CdAl4S7 (space group Pmn21) by r²SCAN+rVV10 => field gradient Vzz (Cd) 25.0 ×10²¹ V/m², field gradient's asymmetry (Cd) 0.07
AuNi2Y2 (space group Cmmm) by r²SCAN => states at Fermi level with spin-orbit coupling 0.75 per eV per atom